Calculated properties

[r²SCAN] Nb in Im-3m, in shear on (112) along [11-1], other stresses relaxed (remark: the structure may change to another form before the highest stress): length of the most stretched Nb–Nb bond at 28% shear strain = 3.325 Å